First-principles data

* β-Si3N4 in P63/m, C on Si's site next to Ti on Si's site, charge -3, spin 1/2, about C1 symmetry, nucleus: Si with 4 N at 1.67 to 1.76 Å, 3.03 Å from the atom with the most spin: HSE06 net spin on the atom (in its Voronoi cell) 0.004 electrons, net s spin on the atom (in its PAW sphere) 0.003 electrons, net p spin on the atom (in its PAW sphere) 0.001 electrons, net d spin on the atom (in its PAW sphere) 0.001 electrons
* HfO2 (hafnium oxide) in Pca21, complex of Ti at the Hf position and C at the O position, charge +1, spin 1/2, on the O site with 3 Hf at a mean 2.10 Å, about C1 symmetry, nucleus: Hf with 7 O at 2.04 to 2.42 Å, 3.23 Å from the atom with the most spin: DD-PBE0 on HSE06 geometries (remark: this charge is never the stable one; the electron may be partly the host's own) net spin on the atom (in its Voronoi cell) 0.007 electrons
* AlN (aluminum nitride), complex of Zr at the Al position and Hf at the Al position, charge 0, spin 1, about Cs symmetry, nucleus: Al with 4 N at 1.86 to 1.90 Å, 3.2 Å from the atom with the most spin, mean of 2 alike: DD-PBE0 on HSE06 geometries (remark: the ground state is unsure) net spin on the atom (in its Voronoi cell) 0.006 electrons
* monoclinic ZrO2, Ir at the Zr position, charge +1, spin 1, about C1 symmetry, nucleus: Zr with 7 O at 2.04 to 2.39 Å, 3.37 Å from the atom with the most spin: r²SCAN on HSE06 geometries (remark: the ground state is unsure) net spin on the atom (in its Voronoi cell) 0.004 electrons
* alpha-Al2O3, complex of Zn at the Al position and Hf at the Al position, charge -1, spin 1/2, about C1 symmetry, nucleus: Hf with 6 O at 1.96 to 2.20 Å, part of the defect and with the most spin: PBEsol on HSE06 geometries net spin on the atom (in its Voronoi cell) 0.548 electrons
* GaP (gallium phosphide), complex of S at the P position and O at the P position, charge +1, spin 1/2, about Cs symmetry, nucleus: P with 4 Ga at 2.34 to 2.37 Å, 6.03 Å from the atom with the most spin: PBEsol on HSE06 geometries (remark: this charge is never the stable one) net spin on the atom (in its Voronoi cell) 0.012 electrons
* C in Fd-3m, B on C's site next to S on C's site, charge 0, spin 1/2, about Cs symmetry, nucleus: C with 3 C at 1.51 to 1.54 Å and 1 S at 1.76 Å, 1.76 Å from the atom with the most spin: r²SCAN on HSE06 geometries net spin on the atom (in its Voronoi cell) 0.064 electrons
* A-type La2O3, complex of Zr at the La position and Y at the La position, charge 0, spin 1/2, about Cs symmetry, nucleus: La with 7 O at 2.37 to 2.97 Å, 3.62 Å from the atom with the most spin, mean of 2 alike: PBEsol on HSE06 geometries (remark: this charge is never the stable one) net spin on the atom (in its Voronoi cell) 0.063 electrons